{"compound": "Ta3TiRh2", "space_group": "P4mm", "method": "HSE06", "E_f [eV per atom]": -0.47}
{"compound": "ZnTe", "space_group": "F-43m", "system": "+3% [110]/[001] shear strain", "method": "r2SCAN", "calculated smallest direct gap [eV]": 1.682, "lab value": "unstrained ZnTe (sphalerite, F-43m): band gap = 2.2 eV"}
{"compound": "LuAl", "space_group": "Pm-3m", "method": "HSE06", "density of states within about 0.2 eV of the Fermi energy [states/eV per atom]": 0.341, "avg. Fermi velocity vF [10⁵ m/s]": 8.050, "Voigt–Reuss–Hill shear modulus [GPa]": 41.97, "polycrystalline Young's modulus (Hill) [GPa]": 104.2, "elastic constant C11 [GPa]": 88.22, "elastic constant C12 [GPa]": 56.81}
{"compound": "Ag2InGaSe2Te2", "space_group": "C2", "method": "r2SCAN", "calculated E_gap [eV]": 0.64}
{"compound": "TaMo4", "space_group": "I4/m", "method": "r2SCAN", "remark": "without LO-TO splitting", "ω_max(Γ) [cm⁻¹]": 265}
{"compound": "TiMoCu", "space_group": "P4/nmm", "system": "+1.5% isotropic strain within the (100) plane", "method": "PBEsol", "density of states within about 0.2 eV of the Fermi energy [states/eV per atom]": 0.535, "direction-averaged ωp [eV]": 4.544, "orientationally averaged ρλ figure of merit [10⁻¹⁶ Ω m²]": 11.51, "strain energy per atom [meV per atom]": 6.445, "mean in-plane stress σ∥ (positive = tensile) [GPa]": 4.667}
{"compound": "RbS3Br", "space_group": "R3m", "method": "PBEsol", "lowest zone-center optical phonon frequency (negative if imaginary) [cm⁻¹]": -81.39}
{"compound": "Pb2Zn3S3Se2", "space_group": "R3m", "system": "cell parameters taken from Hg2Zn3S3Se2", "method": "vdW-DF3-opt2", "calculated smallest direct gap [eV]": 0.857}
{"compound": "YP2", "space_group": "P6/mmm", "method": "r2SCAN", "remark": "without LO-TO splitting", "ω_max(Γ) [cm⁻¹]": 200}
{"compound": "WNi2Al", "space_group": "P63/mmc", "method": "r2SCAN", "cell volume per atom [A^3/atom]": 12.8}
{"compound": "Zr3TaC", "space_group": "Pm-3m", "system": "cell parameters taken from Ti3TaC", "method": "r2SCAN", "average distance from each atom to its closest neighbor [angstrom]": 2.282, "Zr-site bond length averaged over the 2 nearest neighbours [angstrom]": 2.108}
{"compound": "InGaAl3As5", "space_group": "Imm2", "method": "HSE06", "calculated E_gap [eV]": 1.81}